DFT results

[r2SCAN] TaNiGe (space group Pnma): root-mean-square Fermi speed ⟨v_F²⟩^(1/2) = 3.22 10⁵ m/s, Drude plasma frequency for E ∥ a = 3.38 eV, plasma energy along the b direction = 2.60 eV, c-axis plasma frequency = 2.63 eV
[HSE06] tetragonal lead(II,IV) oxide (space group No. 135): computed minimum direct band gap = 2.16 eV
[PBEsol] tetragonal Ni₂LaP₂ (101) surface (space group No. 139), non-spin-polarized: surface energy σ = 1.3 J m⁻²
[LDA] orthorhombic Al₂InN₃ (100) surface (space group No. 36): surface energy σ = 2.1 J m⁻²
[r²SCAN+rVV10] orthorhombic NiFe₄ (space group No. 69): elongation of the Wulff shape = 1, degree of flatness of the equilibrium particle shape = 1.003, weighted surface energy of the Wulff shape = 2.80 J m⁻², energy of formation of a 5 nm nanocrystal = 0.225 eV atom⁻¹, ECS sphericity = 0.97
[r²SCAN+rVV10] rhombohedral InGe₆Te₈ (space group No. 148): G = 9 GPa, Young modulus = 25 GPa
[r2SCAN] tetragonal Fe₆GeSi (space group No. 123): magnetization M = 1.8 μB/atom
[r²SCAN+rVV10] anti-Ruddlesden-Popper Sr₄P₂O (space group No. 139): mean atomic volume = 26 Å^3/atom
[r2SCAN] hexagonal Lu₂CSe (space group No. 194): magnetization M = 0.0 μB/atom
[HSE06] orthorhombic CuGeAsS (space group No. 31): heat of formation = -0.3 eV atom⁻¹
[optB86b-vdW] monoclinic Ga₂Se₅ (space group No. 9): mass density = 5.04 g/cm3, energy above the lowest-energy combination of other phases = 14 meV atom⁻¹
[r²SCAN+rVV10] monoclinic Bi₁₆Al₃₁AuSb₁₆ (space group No. 5): mass density = 5.38 g/cm3, energy above the lowest-energy combination of other phases = 61 meV atom⁻¹, cohesive energy Ec = 3.29 eV atom⁻¹, D(EF) = 0.22 per eV per atom